N vacancy with added S near the Al2O3/GaN(0001) interface, 1.5 Å into the GaN from interface 1, the Ga face, (0001), of GaN against Al2O3 by HISS (remark: one site in one model; one charge is only metastable; its depth differs with its charge; the same calculation in HSE06 missed its lab check) -> (+1/-1) charge transition level above the VBM of GaN 4.67 eV
H_i near the SiO2/GaN interfaces (polar faces of GaN), 1.5 Å into the amorphous SiO2 from interface 1, the Ga face, (0001), of GaN against SiO2, bonded to 1 O at charge +1, bonded to 1 Ga at charge -1 by HSE06 hybrid DFT (remark: one site in one model; a metastable level; the H stays a proton, with its electrons on the stack's own atoms; this method missed its lab check) -> (+1/0) charge transition level above the VBM of GaN 2.97 eV, (+1/0) charge transition level below the CBM of GaN 0.24 eV, Fermi level above the amorphous SiO2 VBM at which charge states +1 and 0 have equal formation energy 4.02 eV, energy from the +1/0 transition level up to the amorphous SiO2 CBM 3.45 eV, (0/-1) charge transition level above the VBM of GaN 2.12 eV, (0/-1) charge transition level below the CBM of GaN 1.10 eV